Q: What does r2SCAN-D4//ωB97X-D3(BJ) give for the gas-phase dissociative electron attachment e⁻ + Ru(acac)2 → Ru(acac)⁻ + acac (acac: acetylacetonato) (remark: not checked against measurements)?
A: The reaction threshold energy from thermochemistry at 0 K is 3.94 eV.

Q: What does rev-vdW-DF2 give for the dissociation step *CHCNH → *CNH + *CH on the (111) facet of Rh (remark: not checked against measurements)?
A: The surface reaction energy ΔE, each adsorbate in its own cell is -0.51 eV.